DD-RSH-CAM predicts that the K_i defect in cubic perovskite SrTiO3 has a d_min(K–O), q = +1 of 2.28 Å and a d_min(K–O), q = 0 of 2.27 Å.
harmonic transition-state theory on RPBE//rev-vdW-DF2 predicts that Ni(CH2CHCH2)2* → Ni(CH2CHCH2)(CH2CCH2)* + H* on Cl-precovered, Si-terminated NiSi2(111) (7.8 Cl/nm²) (1.15 nm² surface supercell) (remark: the surface itself rearranges; the layer rearranges into a higher form than its reference, and a lower one may exist; may be too fast, as any rise to the separated fragments isn't counted) has a decadic logarithm of the reactive sticking coefficient at 300 °C in the absence of blocking by the layer of -39.3.